We ran r²SCAN on Ag₂PbSnCl₆ in R3 and found that its highest Γ-point phonon frequency of the simulation cell is 228.8 1/cm.